DFT results

Calculations on an O atom (bonded to 1 In, 1 Ga and 2 Zn; 3.35 Å from the defect) at interstitial H (charge -1; as H on metal; nearest metals Zn at 1.7 Å, In at 2.0 Å, Ga at 3.0 Å, In at 3.3 Å and Zn at 3.4 Å) in amorphous In-Ga-Zn oxide (In:Ga:Zn = 3:2:1) with HSE06 on r2SCAN geometries (remark: such values missed their lab check; a learned potential made the glass; usually not the lowest form at this charge; includes a lasting rearrangement of the glass) yield a quadrupole coupling C_Q of ¹⁷O of -1.93 MHz.
Calculations on an O atom (bonded to 2 In and 1 Zn; 2.83 Å from the defect) at an O vacancy holding one H (charge -1; as H on metal; the missing O was bonded to 2 In, 1 Ga and 1 Zn; nearest metals In at 1.8 Å, Zn at 1.9 Å, Ga at 2.3 Å, In at 2.6 Å and Zn at 3.0 Å) in non-crystalline InGaZnO$_{4}$ with r2SCAN (remark: such values missed their lab check; a learned potential made the glass; it may ionize in a larger cell; metals trap two of the electrons, and in HSE06 such forms are almost never as stable as charge +1) yield a quadrupole coupling C_Q of ¹⁷O of 4.97 MHz and a field-gradient asymmetry η of 0.54.
Calculations on an O atom (bonded to 2 Ga and 1 Zn; 2.84 Å from the defect) at interstitial H (charge -1; as H on metal; nearest metals Zn at 1.7 Å, Ga at 1.7 Å, Zn at 2.8 Å, Ga at 3.1 Å and Ga at 3.1 Å) in gallium zinc oxide (amorphous, 5 Ga per 1 Zn) with r2SCAN (remark: such values missed their lab check; a learned potential made the glass; usually not the lowest form at this charge) yield a quadrupole coupling C_Q of ¹⁷O of 6.08 MHz and a field-gradient asymmetry η of 0.45.
With r2SCAN, we obtain for an O atom (bonded to 4 Zn at 1.93 to 2.04 Å) in amorphous InGaZnO_x (In/Ga/Zn molar ratio 2/1/3) (pristine structure from quench run 7) (remark: such values missed their lab check; a learned potential made the glass) a quadrupole coupling C_Q of ¹⁷O of -2.52 MHz and a field-gradient asymmetry η of 0.41.
With HSE06 on r2SCAN geometries, we obtain for an O atom (bonded to 2 In, 1 Ga and 1 Zn; 2.64 Å from the defect) at an O vacancy (charge +2; the missing O was bonded to 2 In and 1 Ga; nearest metals Ga at 2.4 Å, In at 2.4 Å, In at 2.4 Å, Zn at 3.0 Å and In at 3.6 Å) in amorphous InGaZnO_x (In/Ga/Zn molar ratio 1/2/1) (remark: such values missed their lab check; a learned potential made the glass) a quadrupole coupling C_Q of ¹⁷O of -4.29 MHz.
With r2SCAN, we obtain for an O atom (bonded to 2 In and 1 Ga; 3.17 Å from the defect) at interstitial H (charge -1; as H on metal; nearest metals Ga at 1.9 Å, Ga at 2.0 Å, In at 2.0 Å, Zn at 2.6 Å and In at 3.3 Å) in amorphous InGaZnO_x (In/Ga/Zn molar ratio 2/3/1) (remark: such values missed their lab check; a learned potential made the glass; usually not the lowest form at this charge) a quadrupole coupling C_Q of ¹⁷O of 5.29 MHz and a field-gradient asymmetry η of 0.24.
Calculations on an O atom (bonded to 3 Ga at 1.85 to 1.96 Å) (the lower in coupling of 2 such) in amorphous In-Ga oxide (In:Ga = 1:2) (defect-free, quenched sample 4) with HSE06 on r2SCAN geometries (remark: such values missed their lab check; a learned potential made the glass) yield a quadrupole coupling C_Q of ¹⁷O of 5.50 MHz.
With HSE06 on r2SCAN geometries, we obtain for an O atom (bonded to 2 In and 1 Ga at 1.86 to 2.26 Å) in indium gallium oxide (amorphous, 1 In per 5 Ga) (pristine structure from quench run 3) (remark: such values missed their lab check; a learned potential made the glass) a quadrupole coupling C_Q of ¹⁷O of 4.15 MHz.